We ran CCSD(T)//PBE0-D3(BJ) on the gas-phase reaction SbH2(NCO) → SbH2 + NCO (remark: not checked against measurements) and found that its BDE at 298 K is 307.4 kJ mol⁻¹.

When Au(Si) in β-Si3N4 (#176) (charge -2, spin 1/2, about C1 symmetry, nucleus: N with 3 Si at 1.72 to 1.75 Å, 4.65 Å from the atom with the most spin) is calculated with HSE, the a_iso(¹⁴N) is 5.19 MHz, the dipolar hyperfine coupling T of ¹⁴N (A∥ = A_iso + 2T) is 1.16 MHz, the quadrupolar coupling constant CQ for nitrogen-14 is -2.28 MHz, the ηQ is 0.17, the N↑ − N↓ in the atom's Voronoi cell is 0.021 electrons and the s-orbital spin population in the atom's PAW sphere is 0.002 electrons.

When the reaction O-H* + butanal → O-(butanal·H)* on amorphous SiO2 with 4.1 OH per nm² (1.45 nm² cell, gas at 10 Pa) is calculated with transition-state theory on rev-vdW-DF2//r²SCAN+rVV10 (remark: this method missed its lab check on sticking probabilities; one patch of a glass that a learned potential made; the slab has a lower form), the activation energy for reaction out of the adsorbed state from the Arrhenius equation at 250 °C is 1.09 eV, the log10(k/s⁻¹) from the adsorbed state at 250 °C is 1.9, the lg(k_rev/s⁻¹), T = 250 °C is 7.6 and the log10(forward TOF / s⁻¹) at 250 °C, without the back reaction is -1.7.

We ran LAK on r²SCAN geometries on an O atom (bonded to 2 In and 1 Ga at 1.90 to 2.12 Å) in amorphous In-Ga oxide (In:Ga = 1:1) (defect-free, quenched sample 1) (remark: such values missed their lab check; a learned potential made the glass) and found that its electric quadrupole coupling constant C_Q of the O-17 nucleus is 4.13 MHz.

When AsH3 adsorbed on bare amorphous InGaZnO4 (coverage 0.86 per nm², intact) is calculated with r²SCAN+rVV10 (remark: one small patch, and a learned potential made the glass), the sum of the net atomic Bader charges over the adsorbate is 0.20 e and the change in vacuum level on adsorption is -0.85 eV.

When interstitial N in diamond cubic Si (Fd-3m) (charge +1) is calculated with r²SCAN (remark: such values missed their lab check; one k-point can split like atoms by about 0.3 eV; the frozen core may make Si's shifts 10 to 20% too large), the initial-state EB(defective) − EB(pristine) for Si 2p, averaged over 2 atoms 4.0 Å from the defect center is 0.38 eV.

We ran ωB97X-D3(BJ) on the gas-phase reaction Ru(tmm)(CO)2 + Si(OOH)(OSiH3)3 → RuH(OOSi(OSiH3)3)(tmm)(CO)2 (second reactant: a molecular model of a hydroperoxide; surface modeled: silica; tmm: trimethylenemethane) (remark: the pair has a much lower bound form, so the molecule may stay on the site instead; a species has a lower, rearranged form) and found that its entropy change of the reaction at 298 K and 1 bar is -221.1 J/(mol K) and its vibrational zero-point term in ΔrH is -2.8 kJ mol⁻¹.

We ran optB88-vdW//rev-vdW-DF2 on the reaction Rh(cod)* + O* → Rh(cyclo[CH2CH2CHCHCH2CHCHCH])* + OH* on Rh(211) (cod: 1,5-cyclooctadiene) (remark: this method puts whole depositions too far uphill) and found that its reaction energy for separately adsorbed reactants and products is -0.24 eV.